| Formula | System | Theory | Remark | Coverage-induced shift of the transition-state energy from its clean-surface value, both relative to the gas phase [eV] |
|---|---|---|---|---|
| (CH₃)₃CNH₂* → CH₃C(CH₂)(CH₃)NH₂* + H* on acac-precovered Ir(111) (3.1 acac/nm²) | 1.61 nm² cell, acac: acetylacetonate | rev-vdW-DF2 | this method missed its lab check on clean surfaces' barriers; the layer has a lower arrangement that the search missed; the layer rearranges into a higher form than its reference, and a lower one may exist; the search may have missed a lower arrangement of the layer; the clean surface's cell may differ in width | 1.16 |
| reaction Al(C2H5)3* → Al(C2H5)2* + C2H5* on Al-terminated γ-TiAl(110) precovered with 17.5 F per nm² | A = 1.37 nm² | r²SCAN+rVV10//rev-vdW-DF2 | the same calculation in rev-vdW-DF2 missed its lab check on clean surfaces' barriers; the layer has a lower arrangement that the search missed; the barrier may be too high, as the path starts above the reactants' lowest state; the surface itself rearranges; the search may have missed a lower arrangement of the layer; may include a further rebuilding of the surface; the slab's lower magnetic state isn't used; it binds differently on the clean surface | 0.88 |